Calculated properties

At the PBEsol+DMFT level, the (11-20) surface of Ti2NbAl3 (P-3m1) (4.5 Å film) shows a calculated band gap of 0.00 eV.

According to mBJ, Ta₂LuLaN₄O₂ (Fmm2) (remark: doubtful) has a hole mass (harmonic mean over directions) of 0.682 m_e.

At the r2SCAN+SOC level, Cu₃NiZr₂Si₄ (P4̄m2) shows a density of states within about 0.4 eV of the Fermi level of 0.234 states/eV per atom.

At the HSE level, Sc₂S(101̄0) surface (P6₃/mmc) (11.9 Å thick film) shows a calculated band gap of 0.00 eV.